Calculated properties

monoclinic zirconia, gold-for-zirconium substitution, q = -3 / DFT (r2SCAN) (remark: such values missed their lab check, which had only other elements) / initial-state Zr 3d core-level shift ΔEB with respect to the perfect crystal for the atom at 3.0 Å from the defect centre -0.53 eV / initial-state Zr 3d core-level shift ΔEB with respect to the perfect crystal for the atom at 3.5 Å from the defect centre -0.56 eV / initial-state Zr 3d core-level shift ΔEB with respect to the perfect crystal for the atom at 3.6 Å from the defect centre -0.40 eV / initial-state Zr 3d BE shift vs. pristine bulk (one atom at 3.7 Å from the defect center, lower-valued of 2 distinct environments there) -0.79 eV / Zr 3d BE shift vs. defect-free bulk in the initial-state approximation (single atom 3.7 Å from the defect centre, higher-valued of 2 environments at this distance) -0.62 eV / initial-state Zr 3d core-level shift ΔEB with respect to the perfect crystal for the atom at 3.8 Å from the defect centre -0.58 eV